Computed values

With GGA-PBE, we obtain for WTi3Si4 (Pm) a D(E) averaged from about 0.2 eV below to about 0.2 eV above E_F of 0.579 states/eV per atom.
Calculations on a two-dimensional (2D) nanosheet of S3 Sn2 Te1 (at the lattice parameters of W₂S₃Te) with RPBE (remark: doubtful: the cells may differ in a second way, such as a distortion that only some of them made, so their differences needn't come from the stated change) yield a D(E) averaged from about 0.2 eV below to about 0.2 eV above E_F of 0.342 states/eV per atom.